Q: What does DFT (r2SCAN) give for Ag at the Σ13 (320)[001] symmetric tilt grain boundary in fcc Cu (substituting on the most compressed Cu site, one solute atom per 0.69 nm²) (remark: this method missed its lab check)?
A: The energy change on moving the solute from a substitutional site in bulk Cu to the segregation site is 0.11 eV.